Compound	Space group	System	Method	Remark	Result
In-W-O in the amorphous phase, cation composition In:W = 5:1	-	-	HSE	a learned potential made the glass; not checked against measurements	In character of the highest occupied state 5 %; W character of the highest occupied state 0 %; O character of the highest occupied state 95 %
InGaZnO₄ (amorphous, low density, 4.75 g/cm³)	-	O atom (bonded to 1 In and 2 Ga; 3.30 Å from the defect) at an O vacancy (charge +2; the missing O was bonded to 3 In and 1 Ga; nearest metals In at 2.0 Å, Ga at 2.2 Å, In at 2.4 Å, In at 2.8 Å and Zn at 3.5 Å)	r²SCAN	such values missed their lab check; a learned potential made the glass	nuclear quadrupole coupling constant C_Q of ¹⁷O 4.57 MHz; asymmetry η_Q of the quadrupole coupling tensor 0.52
amorphous SiO₂ with 4.1×10¹⁴ OH/cm²	-	reaction [C2H3O2]* + HfCp(NMe2)3 → NMe2* + [C2H3O2]Hf(C5H5)(NMe2)2 (HfCp(NMe2)3 = (cyclopentadienyl)tris(dimethylamido)hafnium) at a full inhibitor layer of acetic acid (bound by AcOH + OH* → C2H3O2* + H2O; 3.4 per nm²), 1.45 nm² supercell	ωB97M-V//r2SCAN+rVV10	not checked against measurements; one patch of a glass that a learned potential made; the slab has a lower form	ΔE_rxn (separated reactants → adsorbed products) -1.52 eV
atomic O adsorbed on TiN(111), with a full layer of O in the places of the next N, and H on one O in three	-	coverage 1.08 per nm²	RPA@PBEsol//r2SCAN+rVV10	not checked against measurements; an idealized termination; a bond of the surface opens	E_ads (negative for stable adsorption) -5.38 eV
amorphous oxide with a metal composition of In:Ga:Zn = 2:1:3	-	Zn atom (bonded to 5 O; 3.05 Å from the defect) at interstitial H (charge -1; as H on metal; nearest metals Zn at 1.6 Å, Zn at 1.9 Å, Zn at 2.8 Å, Zn at 3.0 Å and In at 3.1 Å)	r²SCAN	not checked against measurements; a learned potential made the glass; the structure isn't a minimum in HSE06; usually not the lowest form at this charge; without the cell's charged background, about 0.2 eV higher per unit of positive charge; with the core hole its sign may differ	initial-state zinc 1s core-electron binding energy minus its mean value in the film without defects 0.33 eV; initial-state Zn 1s core-level binding energy shift relative to the same atom in the defect-free structure 0.12 eV
3C-SiC	F-43m	Se on C's site, charge +1, 1 unpaired electron, no free-carrier scattering, 1e20 defects/cm³, 300 K, relaxation-time approximation	PBEsol (partly with r2SCAN force constants) + T-matrix and Boltzmann transport	the same calculation in r2SCAN missed its lab check on dopants that give free carriers; the defect's scattering is probably a little low; leaves out scattering by the defect's spin or reorientation; may not be converged in the phonon mesh	phonon frequency f_50 at 50% of the accumulated κ_ph 2.5 THz; phonon mean free path at 50% cumulative thermal conductivity 1100 nm
aqueous cleavage of the Si-O bond of Si(OH)-O at a corner of the cube Si8O12, whose other corners bear H (a cluster model of SiO2) by OH⁻	-	3 extra explicit H2O, [etchant] = 1 M, associative pathway	ωB97M-V/SMD//B3LYP-D4	this method missed its lab check	free energy of the pre-reaction complex with respect to the isolated reactants at 25 °C -20.7 kJ mol⁻¹; ΔG at 25 °C from the separated reactants to the first transition state (Si–O bond formation with hydrogen transfer) 47.3 kJ mol⁻¹; Gibbs free energy of the intermediate (adduct) relative to the separated reactants at 25 °C 5.6 kJ mol⁻¹; ΔG_TS2 relative to the free reactants (Si-O breaking, T = 25 °C) 25.7 kJ mol⁻¹; relative free energy of the product complex (PC) at 25 °C, with the sum of the isolated reactants set to zero -24.6 kJ mol⁻¹
gaseous AsH2(OiPr)	-	name: isopropoxyarsine	ωB97M-V//ωB97X-D3(BJ)	the ion is at best metastable	positive-ion energy change on relaxing from the neutral's geometry -1.03 eV
reaction [Sb(OH)₄(H₂O)₂]⁺(aq) ⇌ [Sb(OH)₅(H₂O)](aq) + H⁺(aq)	-	-	r2SCAN-D4/SMD//B3LYP-D4 with 12 explicit outer waters	the same calculation in ωB97M-V/SMD missed its lab check; the method's mean absolute error on like measurements is 2.6 log units	pK_a at 25 °C -1.7
interstitial O in amorphous In-Zn oxide (In:Zn = 1:3)	-	at a site where it rests at charge 0 as a peroxide ion, with O bonded to Zn at 2.07 Å, In at 2.28 Å, In at 2.41 Å, and O bonded to Zn at 2.05 Å, Zn at 2.10 Å, In at 2.22 Å	DD-PBE0	a learned potential made the glass; not checked against measurements, and a related check on crystals missed; a single hole may be bound too weakly; one site in one model; includes a lasting rearrangement of the glass	correlation energy U -0.19 eV
wurtzite-structure (B4) CoO(0001) with 5.7 bridging OH per nm², standing in for the native oxide of cobalt	-	tricarbonyl(trimethylenemethane)ruthenium adsorbed on a full inhibitor layer of acetic acid (bound by AcOH + OH* → C2H3O2* + H2O; 5.7 per nm²), less one molecule per cell,, 10 Pa gas pressure, 1.40 nm² cell	transition-state theory on optB88-vdW//r2SCAN+rVV10	not checked against measurements; this method nearly closes the oxide's gap; with estimated vibrations	log10 of the equilibrium fractional coverage by the intact molecule at 250 °C, ignoring reactions -6.1
amorphous oxide with a metal composition of In:Ga:Zn = 1:3:6	-	Zn atom (bonded to 4 O; 2.43 Å from the defect) at interstitial H (charge -1; as a hydroxyl; nearest metals Zn at 2.4 Å, Zn at 2.4 Å, Zn at 2.6 Å, Ga at 2.7 Å and Ga at 2.8 Å)	r²SCAN	such values missed their lab check; a learned potential made the glass; metals trap two of the electrons, and in HSE06 such forms are almost never as stable as charge +1; includes a lasting rearrangement of the glass	C_Q(⁶⁷Zn) 24.5 MHz; asymmetry η_Q of the quadrupole coupling tensor 0.36
unmodified platinum (111)	-	ordered monolayer of the thiol C11H24S (R-SH → RS* + ½ H2, R = undecyl), Γ = 3.75 molecules nm⁻², 1/cell	BEEF-vdW on rev-vdW-DF2 geometries	not checked against measurements	monolayer formation energy per molecule from the uncoated substrate and the vapor (negative values favorable) -1.84 eV; work function of the bare surface 5.91 eV
(2×1)-reconstructed Si(100) carrying one H on every dimer atom	-	etch step (*Ge)(*Si)(*SiH)SiH + H2O2(g) → (*Ge)(*SiH)SiH(OH) + *Si(OH) (H2O2 breaking the Si-Si back bond; Ge in place of one of the site's Si neighbours), 1.18 nm² surface cell	ωB97M-V//r2SCAN+rVV10	not checked against measurements	adsorption energy before reaction (negative if bound) -0.30 eV; energy of reaction, separated reactants to product -4.30 eV
α-Ga₂O₃	R-3c	silicon-on-oxygen substitution (Si_O)	HSE	a charge may not be stable; the host's gap may be too narrow	trap level E_t − E_v (0/2-) 4.63 eV; trap depth E_c − E_t (0/2-) 0.01 eV
dissociation of adsorbed CHCHCO into adsorbed CHCHC and O on Rh(211)	-	-	RPBE//rev-vdW-DF2	-	forward barrier E_a,fwd, referenced to the adsorbed reactant 1.10 eV
dissociation of adsorbed HCHO into adsorbed HCO and H on Mo(110)	-	-	harmonic transition-state theory on optB88-vdW//rev-vdW-DF2	the same calculation in rev-vdW-DF2 missed its lab check on barriers	base-10 logarithm of the forward reaction rate constant in s⁻¹ at 200 °C 9.6; base-10 logarithm of the forward reaction rate constant in s⁻¹ at 300 °C 10.3; base-10 logarithm of the forward reaction rate constant in s⁻¹ at 400 °C 10.7; lg(k_rev/s⁻¹) at 300 °C, site-normalised, unit coverages 5.4; log10 of the probability of reaction per surface impingement from the gas at 300 °C 0.0
HCl* + * → Cl* + H* on Al/Ir-terminated IrAl(110), with * a surface site	-	-	r2SCAN+rVV10//rev-vdW-DF2	not checked against measurements	reaction energy for separately adsorbed reactants and products -1.56 eV
intermediate in the aqueous cleavage of the Si-O bond of SiF-O at a corner of the cage Si4O6, whose other corners bear H (a cluster model of SiO2) by HF	-	3 further explicit waters, etchant at 1 mol/L, associative path; at this point: adduct	ωB97M-V/SMD//B3LYP-D4	-	Wiberg bond order (WBO) of the silicon–oxygen bond to the leaving group 0.63; q_IAO(central Si) 1.96 e; IAO charge q(O) of the leaving atom -1.02 e
the reaction SiBrCH3* → CH3* + SiBr* on Si-terminated C54-TiSi2(111)	-	-	optB88-vdW//rev-vdW-DF2	not checked against measurements	reaction energy for separately adsorbed reactants and products 0.51 eV
atomic chlorine adsorbed on ruthenium (0001) with oxygen preadsorbed at 11.8 atoms/nm²	-	surface cell area 1.02 nm²	r2SCAN+rVV10//rev-vdW-DF2	the same calculation in rev-vdW-DF2 missed its lab check on clean surfaces	adsorption energy (negative values indicate binding) -3.00 eV; ΔΔE_ads vs. clean surface (positive = weaker binding) 1.20 eV
2H-AlN	-	nitrogen antisite on the aluminum site (N_Al), charge +1, spin 1/2, about Cs symmetry, nucleus: Al with 4 N at 1.86 to 2.11 Å, 3.12 Å from the atom with the most spin	HSE	the sign means little, as η is near 1	quadrupole coupling constant C_Q(²⁷Al) 10.9 MHz; asymmetry of the EFG tensor 0.97
amorphous HfO₂ with 6.7×10¹⁴ OH/cm²	-	reaction [C11H19O2]* + HfCp(NMe2)3 → NMe2* + [C11H19O2]Hf(C5H5)(NMe2)2* (HfCp(NMe2)3 = (cyclopentadienyl)tris(dimethylamido)hafnium) at a full inhibitor layer of 2,2,6,6-tetramethyl-3,5-heptanedione (enol) (bound by Hthd + OH* → C11H19O2* + H2O; 1.7 per nm²), less one molecule per cell,, 1.19 nm² supercell	HSE06-D3(BJ)//r2SCAN+rVV10	not checked against measurements; a product has no bond to the surface, and might desorb; one patch of a glass that a learned potential made	ΔE_rxn (separated reactants → adsorbed products) -0.77 eV
interstitial hydrogen in amorphous indium gallium oxide (In:Ga = 2:1)	-	averaged across sites	DD-PBE0	a learned potential made the glass; not checked against measurements; leaves out levels buried in the valence band, so may be too shallow; some of its traps are shallow in r2SCAN, and may ionise in a larger cell	filled Kohn-Sham defect level relative to the conduction band minimum (charge -1, as a hydroxyl beside two trapped electrons) -1.51 eV
TiZrPb₂O₆	R3m	chromium in an interstitial position (Crᵢ)	HSE	this charge state isn't settled	nearest-neighbour Cr–O distance, charge state +4 1.83 Å; nearest-neighbour Cr–O distance, charge state +3 1.92 Å; nearest-neighbour Cr–O distance, charge state +2 1.97 Å
vacancy-compensated Sb-doped ZrO₂ (monoclinic, P21/c) with 12.5% Sb on cation sites and 3.12% vacancies on O sites	-	σ = 0, single SQS configuration, Zr₂₈Sb₄O₆₂	r²SCAN	-	mean static dielectric constant at fixed strain 23.4; smallest principal component of the clamped static dielectric tensor 19.1; ε_2^S (static, ε_1^S ≤ ε_2^S ≤ ε_3^S, principal values) 23.7; largest principal static dielectric constant at fixed strain 27.4
amorphous MoO3 with 4.1 OH per nm² (a model of molybdenum's native oxide)	-	reaction Ru(tmm)(CO)3 → Ru(tmm)(CO)2* + CO (Ru(tmm)(CO)3 = tricarbonyl(trimethylenemethane)ruthenium) at a full inhibitor layer of 3-hexyne (bound by hexyne + H* → C6H11*; 2.7 per nm²), less one molecule per cell,, 1.46 nm² cell	rev-vdW-DF2//r2SCAN+rVV10	not checked against measurements; an unconfirmed saddle; one patch of a glass that a learned potential made	apparent activation energy relative to the separated reactants 1.38 eV; reaction barrier from the adsorbed state 2.09 eV; ΔE_TS, inhibited minus uninhibited surface, each at its best site 0.16 eV
periclase (MgO)	-	nitrogen-on-oxygen substitution (N_O), charge +2, spin 1/2, about C2v symmetry, nucleus: O with 6 Mg at 2.10 to 2.16 Å, 2.72 Å from the atom with the most spin, mean of 4 alike	r2SCAN on HSE06 geometries	this charge is never the stable one	atomic spin population (Voronoi partitioning) 0.028 electrons
gas-phase DEA channel GaCl(NH₃) + e⁻ → Ga(NH₃)⁻ (as loosely bound fragments) + Cl	-	-	PBE0-D3(BJ)//ωB97X-D3(BJ)	not checked against measurements	thermochemical onset at 0 K 4.59 eV
one Au atom on free-standing monolayer 1H-WSe2 with two Se vacancies, one in each face and as close as they can be	-	-	r2SCAN+rVV10	this method missed its lab check	depth of the deepest binding site below the free-atom energy (positive if bound) 2.87 eV; E_TS (through-sheet penetration, free atom = 0) -0.56 eV; adsorption energy at the most stable site relative to bulk Au, negative if more stable than the bulk 0.94 eV; transition-state energy for passing through the sheet, relative to bulk Au 3.26 eV; energy relative to an adatom on the pristine sheet at its deepest site -1.92 eV; ΔE_TS for passing through the sheet (ref. adatom on pristine sheet) 0.39 eV
LuF⁺ → F⁺ + Lu (gas phase)	-	-	ωB97M-V//ωB97X-D3(BJ)	not checked against measurements; includes a large, rough spin-orbit shift; an atom's spin-orbit lowering may be too small	fragmentation energy at 0 K 17.49 eV
WSi₂	I4/mmm	silicon self-interstitial (Siᵢ)	RPBE + defect scattering theory	not checked against measurements; only the initial slope, as a whole at.% may add far less; may not be converged with the cell's size; another form has nearly the same energy	direction-averaged residual resistivity per atomic percent in the dilute limit 106 μΩ cm per at.%